Formula, Symmetry, Case, Theory, Remark, Result
Y₄N₂STeSe, "P1̄, #2", "P1̄-type order, 80% pairs of dissimilar atoms", GGA-PBEsol, doubtful, orientationally averaged effective hole mass (harmonic average) 0.457 m_0
Mg₂SnSiN₄, "I4̄2m, #121", -, r2SCAN meta-GGA, -, orientationally averaged effective hole mass (harmonic average) 1.377 m_0
Cs₂PdBi₂, "Cmcm, #63", -, GGA-PBEsol, doubtful, orientationally averaged effective hole mass (harmonic average) 1.010 m_0
Hg₃SnSe₂Br₆, "C2/m, #12", -, DFT-LDA, -, orientationally averaged effective hole mass (harmonic average) 0.944 m_0
C₂H₆N₁₀O₂, "P1̄, #2", -, AK13, doubtful, orientationally averaged effective hole mass (harmonic average) 7.360 m_0
Li₂AuTaSe₂S₂, "Fmm2, #42", in the Li₂AgTaSe₂S₂ lattice, GGA-PBEsol, -, orientationally averaged effective hole mass (harmonic average) 0.975 m_0
B2PN, I-42d, -, GFN1-xTB (tight binding), -, orientationally averaged effective hole mass (harmonic average) 1.414 m_0; Voigt–Reuss–Hill shear modulus 205.2 GPa; polycrystalline Young's modulus (Hill) 480.4 GPa; elastic stiffness constant C11 462.4 GPa; elastic stiffness constant C12 133.1 GPa
RbCrS₂O₈, "P3̄, #147", [0001]–[11̄00] shear strain: +2.4%, GGA-PBEsol, doubtful, orientationally averaged effective hole mass (harmonic average) 7.987 m_0